First-principles data

When Ca2LaNi2 (space group C2/c) is calculated with r2SCAN, the real part of the dielectric function at 633 nm is -4.4 and the absorptive part ε2 of the complex permittivity for 633 nm light is 16.

When TiAgIn2 (space group P4/mmm) is calculated with r2SCAN, the real part of the dielectric function at 633 nm is 9.7 and the absorptive part ε2 of the complex permittivity for 633 nm light is 24.

When NiPdCuAl (space group F-43m) is calculated with r2SCAN, the real part of the dielectric function at 633 nm is -4.4 and the absorptive part ε2 of the complex permittivity for 633 nm light is 14.

We ran r2SCAN on La2Ni4AuP3 (space group P-4m2) and found that its real part of the dielectric function at 633 nm is 3.1 and its absorptive part ε2 of the complex permittivity for 633 nm light is 15.